Calculated properties

Crystal; Case; Method; Remark; Result
amorphous indium gallium zinc oxide with an atomic ratio of In:Ga:Zn = 1:1:4; O atom (bonded to 2 Ga and 1 Zn at 1.84 to 2.03 Å), undefected host, quenched structure no. 6; r2SCAN with semicore states; "such values missed their lab check; a learned potential made the glass"; NQCC C_Q for ¹⁷O 5.78 MHz
zinc-blende ZnS; interstitial As atom, ground-state configuration along the migration path; DFT (r2SCAN); "a rival form or path lies close; not checked against measurements"; "relaxation volume in charge state -1 with the Fermi level at the valence band maximum 30.4 Å³; relaxation volume in charge state -1 with the Fermi level at the conduction band minimum 21.0 Å³"
amorphous indium gallium zinc oxide with an atomic ratio of In:Ga:Zn = 10:1:1; "O atom (bonded to 4 In; 3.03 Å from the defect) at an O vacancy with one H 2.7 Å away (charge -1; as H on metal; the missing O was bonded to 3 In; the metals nearest to the vacant site are Ga at 1.6 Å, In at 2.1 Å, In at 2.1 Å, In at 2.2 Å and In at 3.9 Å)"; LAK on r2SCAN geometries; "such values missed their lab check; a learned potential made the glass; it may ionize in a larger cell; metals trap two of the electrons, and in HSE06 such forms are almost never as stable as charge +1"; NQCC C_Q for ¹⁷O 2.65 MHz
decomposition of surface-bound CHOH to surface-bound COH and hydrogen adatom on Rh(100); -; RPBE//rev-vdW-DF2; not checked against measurements; reaction energy at infinite separation of the adsorbed species -0.59 eV
bare m-ZrO2(-111) surface; ordered monolayer of the sulfonic acid C10H5F17O3S (R-SO3H → RSO3* + H*, R = 1H,1H,2H,2H-perfluorodecyl, H* on a surface anion), 3.38 × 10¹⁴ molecules/cm², 3 per cell; rev-vdW-DF2; -; "count of tail torsion angles in the gauche state 0 per cell; ⟨N_bonds⟩ (molecule–surface) 2 per molecule; mean O_ads–Zr_surf bond length 2.27 angstrom"
gas-phase reaction SiHClF2 + HF → SiHF3 + HCl; -; ωB97M-V//ωB97X-D3(BJ); -; "ΔH of reaction at 298 K -56.4 kJ mol⁻¹; Gibbs free energy of the products relative to the reactants at 100 °C and 1 bar -53.4 kJ mol⁻¹; Gibbs free energy of the products relative to the reactants at 200 °C and 1 bar -52.5 kJ mol⁻¹; Gibbs free energy of the products relative to the reactants at 300 °C and 1 bar -51.5 kJ mol⁻¹; Gibbs free energy of the products relative to the reactants at 400 °C and 1 bar -50.5 kJ mol⁻¹"
hexagonal germanium dioxide; Er replacing Ge; DD-RSH-CAM; this charge state isn't settled; "shortest Er–O bond length, q = -1 2.08 angstrom; Er displacement from the ideal lattice site, charge state -1 0.22 angstrom"
cubic diamond (carbon); H–S complex (H_{i}–S_{C}), charge 0, spin 1/2, about Cs symmetry, nucleus: C with 4 C at 1.53 to 1.56 Å, 3.06 Å from the atom with the most spin, mean of 2 alike; hybrid DFT (HSE06); -; "carbon-13 contact hyperfine coupling 36.6 MHz; ¹³C anisotropic hyperfine parameter b (A∥ = a + 2b) 0.77 MHz; spin density integrated over the atom's Voronoi cell 0.009 electrons; s-orbital spin population in the atom's PAW sphere 0.005 electrons; site-projected net spin of p character (PAW sphere) 0.003 electrons"